According to r2SCAN on HSE06 geometries, Si on Hf's site next to Sr on Hf's site in monoclinic HfO2 (P21/c) (charge -1, spin 1/2, about C1 symmetry, nucleus: Hf with 7 O at 2.01 to 2.33 Å, 2.1 Å from the atom with the most spin) (remark: this charge is never the stable one; the isotropic part lacks core polarization) has a Hf-177 isotropic HFCC of -12.4 MHz and a ¹⁷⁷Hf dipolar HFC A_dip (A∥ = A_iso + 2A_dip) of 0.57 MHz. At the r²SCAN level, an O atom (bonded to 3 In and 1 Ga; 3.38 Å from the defect) at an O vacancy holding one H (charge +1; as H on metal; the missing O was bonded to 4 In; nearest metals In at 2.2 Å, In at 2.2 Å, In at 2.4 Å, In at 2.6 Å and In at 3.6 Å) in amorphous InGaO_x (In/Ga = 2/1) (remark: not checked against measurements; a learned potential made the glass; without the cell's charged background, about 0.2 eV higher per unit of positive charge; with the core hole its sign may differ) shows an O 1s binding energy shift without final-state effects, relative to the O average in the defect-free film of 0.41 eV and an O 1s binding energy shift in the initial-state approximation, relative to the same atom without the defect of 0.04 eV. According to ωB97M-V//ωB97X-D3(BJ), the product complex of the gas-phase ligand exchange RuOF4 + AlI3 → RuOF3I + AlFI2 (singlet) (remark: not checked against measurements) has a H − H(separated reactants) at 298 K of -216.8 kJ mol⁻¹. According to r2SCAN+rVV10//rev-vdW-DF2, Co(NO)(ads) → Co(ads) + NO(ads) on CoSi2(110) with mixed Co/Si termination (remark: this method puts whole depositions too far uphill) has a ΔrE for separately adsorbed species of -0.44 eV.